α-cristobalite SiO2(101) with 4.9 single silanols per nm², band of the Si-O stretch of OH bonded to Si (mixed with the bend of OH bonded to Si; motion of the slab's own bonds; the lower in wavenumber of 2 such; one mode per cell) at the reacting site before the step O-MoOCl3* + H2S → O-MoOCl2(SH)* + HCl (earlier: MoOCl4 binds at O-H and loses Cl as HCl), 1.6 nm² cell; rev-vdW-DF2 (remark: not checked against measurements; less sure, as it couples to atoms that were held); infrared intensity (per cell, field normal to the surface): 31 km/mol